Simulation summary

Calculations on the conversion of surface-bound NH₃ to surface-bound NH₂ and one H adatom on Ru(10-15) with acac preadsorbed at an areal density of 1.8 nm⁻² (1.69 nm² cell, acac: acetylacetonate) with optB88-vdW//rev-vdW-DF2 (remark: the same calculation in rev-vdW-DF2 missed its lab check on clean surfaces' barriers) yield an activation energy from the adsorbed reactant of 1.21 eV and a reverse activation energy relative to the separately adsorbed products of 1.45 eV.